Simulation summary

AgCoF4 (Cmmm), (010) surface, 14.5 Å film by PBEsol (remark: not the ground state) -> magnetic moment per atom 0.64 μB per atom
tetragonal RhNi₄ (#139) by r2SCAN+rVV10 -> magnetic moment per atom 0.81 μB per atom
trigonal Rb₂LiCrBr₆(101̄0) slab (#164), slab thickness = 18.9 Å by HSE06 -> magnetic moment per atom 0.30 μB per atom
cubic ErPd₂In(110) slab (#225), slab thickness = 4.7 Å by PBEsol -> magnetic moment per atom 0.61 μB per atom
monoclinic Ni₈Cu₂Au (#12) by optPBE-vdW -> magnetic moment per atom 0.35 μB per atom
PdNi5 (P-6m2), (11-20) surface, 6.3 Å film by r2SCAN -> magnetic moment per atom 0.74 μB per atom
FeCo₅Al₄, (110)-oriented film, thickness of about 8 Å, with substitution of the outermost Al by Ga by LDA -> magnetic moment per atom 0.48 μB per atom
orthorhombic FeRuZn₆ (#63) by LDA (remark: not the ground state) -> magnetic moment per atom 0.23 μB per atom
monoclinic Mg₂Sc₂MnS₆(110) slab (#12), slab thickness = 10.4 Å by r2SCAN -> magnetic moment per atom 0.45 μB per atom
L12 Ni3Fe (Pm-3m), (311) surface, 4.2 Å film by PBEsol+SOC -> magnetic moment per atom 1.25 μB per atom
monoclinic Co₂Ni₈Zn(100) slab (#12), slab thickness = 12.2 Å by r2SCAN -> magnetic moment per atom 0.83 μB per atom
monoclinic VSn₂S₅Se (#8), 2D sheet, 2 layers thick by MGGAC -> magnetic moment per atom 0.11 μB per atom